DFT results

SrBiSe2F, isolated sheet by DFT (r2SCAN) (remark: doubtful: the cell's symmetry or starting geometry may have kept it from a lower structure) => unit-cell edge length a 4.132 Å, thickness between the outermost atoms 11.82 Å
TiPtTe4 (P-3m1), neutral Te vacancy (next to 3 Pt), 24-atom cell by r²SCAN+D3(BJ) => D(E) averaged from about 0.4 eV below to about 0.4 eV above E_F 0.518 states/eV per atom
Cs6AlSb3 (No. 11) by PET-OMat-S (machine-learned potential) => E_f -0.43 eV atom⁻¹
FrCuO2(100) slab (No. 63), 5.5 Å thick by DFT (r2SCAN) => calculated E_g 1.34 eV
manganese aluminum boride MAB phase by DFT (r2SCAN) => total magnetic moment per atom 0.18 Bohr magnetons per atom
PtNi3(11-20) slab (No. 166), 3.9 Å thick by hybrid DFT (HSE06) (remark: doubtful: it includes the strain energy of another functional's geometry) => surface energy per unit area 1.76 J/m^2
ZrTi3Nb3, thin film exposing the (001) face, roughly 15 angstroms thick, using the ordered phase's crystallographic axes, outermost zirconium atoms replaced by tantalum by DFT (PBEsol) => WF 3.83 eV
Mg2Sc2RhAg3 (No. 139) by r²SCAN+rVV10 => D(E) averaged from about 0.4 eV below to about 0.4 eV above E_F 0.553 states/eV per atom, E_mix (ref. Sc4RhAg3 and Mg4RhAg3, both P4/mmm) -15.00 meV atom⁻¹
Ti5TaN6(010) slab (No. 12), 13.5 Å thick by hybrid DFT (HSE06) => WF 2.92 eV
BaSrZnAl (No. 160), K substitutional on Sr, 1 out of 7 by DFT (r2SCAN) => unit-cell edge length a 4.550 Å, cell length c 26.16 Å, average distance from the dopant site to its 6 nearest neighbors 3.586 Å, change in cell volume per atom 1.198 %
SiN2 (No. 205) by DSH => calculated largest energy gap near the Fermi level 7.338 eV, calculated E_LUMO − E_HOMO 7.338 eV
Nb2Mo3Si10 (No. 69) by TM (remark: doubtful: it includes the strain energy of another functional's geometry) => E_f -0.66 eV atom⁻¹
Sc2BiSe(10-10) slab (No. 166), 6.9 Å thick by DFT (PBEsol) => D(E) averaged from about 0.2 eV below to about 0.2 eV above E_F 0.666 states/eV per atom
InGa3PAs3(010) slab (No. 1), 6.0 Å thick by hybrid DFT (HSE06) => ionisation energy 5.47 eV
antiperovskite Co3InN, Bi substitutional on In, 1 out of 7 by r²SCAN+rVV10 => D(E) averaged from about 0.4 eV below to about 0.4 eV above E_F 0.468 states/eV per atom, degree of spin polarisation around E_F -54.60 %, net magnetic moment of the simulation cell (spin only) 23.16 Bohr magnetons, maximum spin magnetic moment on a single atom 1.125 Bohr magnetons
CdInAsS(11-20) slab (No. 160), 8.5 Å thick by DFT-LDA => ionisation energy 5.61 eV